First-principles data

CsLa5Ge2Te4 (space group #11) | DFT-r2SCAN | theoretical density 5.65 g/cm³ | cohesive energy 4.67 eV per atom